Simulation summary

gas-phase ion-pair formation e⁻ + BF3(NCMe) → BF2(NCMe)⁺ + F⁻ + e⁻, NCMe: acetonitrile | r2SCAN-D4//ωB97X-D3(BJ) (remark: not checked against measurements) | thermochemical threshold energy at 0 K: 8.93 eV
gas-phase dissociative ionization e⁻ + GeCl3(OtBu) → GeCl3⁺ + OtBu + 2 e⁻ | PBE0-D3(BJ)//ωB97X-D3(BJ) (remark: not checked against measurements) | thermochemical threshold energy at 0 K: 12.02 eV
the gas-phase dissociative electron attachment e⁻ + Mo(CO)(PF3) → Mo(CO)⁻ + PF3 | ωB97M-V//ωB97X-D3(BJ) (remark: not checked against measurements; a ground state's spin is unsure; spin-contaminated) | thermochemical threshold energy at 0 K: 0.58 eV
the gas-phase ion-pair formation e⁻ + MoH2F2 → MoHF2⁺ + H⁻ + e⁻ | B2GP-PLYP-D3(BJ)//ωB97X-D3(BJ) (remark: not checked against measurements; a ground state's spin is unsure) | thermochemical threshold energy at 0 K: 10.99 eV
dissociative electron attachment to gas-phase COBr yielding CBr⁻ + O | ωB97M-V//ωB97X-D3(BJ) (remark: not checked against measurements) | thermochemical threshold energy at 0 K: 6.20 eV
gas-phase ion-pair dissociation e⁻ + GeFCl₃ → GeCl₃⁺ + F⁻ + e⁻ | B2GP-PLYP-D3(BJ)//ωB97X-D3(BJ) (remark: not checked against measurements) | thermochemical threshold energy at 0 K: 10.19 eV
the gas-phase dissociative ionization e⁻ + IrCp(C2Me2) → Ir(C2Me2) + Cp⁺ + 2 e⁻, C2Me2: 2-butyne | ωB97M-V//ωB97X-D3(BJ) (remark: not checked against measurements) | thermochemical threshold energy at 0 K: 13.25 eV
the gas-phase ion-pair formation e⁻ + CHF2CF2CH2F → CH2FCF2⁻ (as loosely held pieces) + CHF2⁺ + e⁻, parent molecule: 1,1,2,2,3-pentafluoropropane | B2GP-PLYP-D3(BJ)//ωB97X-D3(BJ) (remark: not checked against measurements) | thermochemical threshold energy at 0 K: 10.33 eV
the gas-phase ion-pair formation e⁻ + Hf(MeCp)Me(OMe) → HfMe(OMe)⁺ + MeCp⁻ + e⁻ | r2SCAN-D4//ωB97X-D3(BJ) (remark: not checked against measurements) | thermochemical threshold energy at 0 K: 8.90 eV
the gas-phase dissociative electron attachment e⁻ + BCl2(NEtMe) → BCl2⁻ + NEtMe | ωB97M-V//ωB97X-D3(BJ) (remark: not checked against measurements) | thermochemical threshold energy at 0 K: 3.97 eV
gas-phase dissociative ionization e⁻ + GaMeF → GaF + CH3⁺ + 2 e⁻ | ωB97M-V//ωB97X-D3(BJ) (remark: not checked against measurements) | thermochemical threshold energy at 0 K: 10.41 eV
gas-phase dissociative ionization e⁻ + AuMe2 → AuMe⁺ + CH3 + 2 e⁻ | ωB97M-V//ωB97X-D3(BJ) (remark: not checked against measurements) | thermochemical threshold energy at 0 K: 10.28 eV
gas-phase dissociative ionization e⁻ + VCl3(NHMe) → VCl2(NHMe) + Cl⁺ + 2 e⁻ | ωB97M-V//ωB97X-D3(BJ) (remark: not checked against measurements) | thermochemical threshold energy at 0 K: 16.25 eV
the gas-phase dissociative electron attachment e⁻ + SiMe3(OCH2CF3) → SiMe3⁻ + OCH2CF3 | PBE0-D3(BJ)//ωB97X-D3(BJ) (remark: not checked against measurements) | thermochemical threshold energy at 0 K: 4.13 eV
loss of Cl⁻ from IrClBr₂ on gas-phase electron attachment to leave neutral IrBr₂ | CCSD(T)//ωB97X-D3(BJ) (remark: not checked against measurements) | thermochemical threshold energy at 0 K: -1.03 eV
the gas-phase dissociative ionization e⁻ + SnMe3I → SnMe2I⁺ + CH3 + 2 e⁻ | r2SCAN-D4//ωB97X-D3(BJ) (remark: not checked against measurements) | thermochemical threshold energy at 0 K: 9.46 eV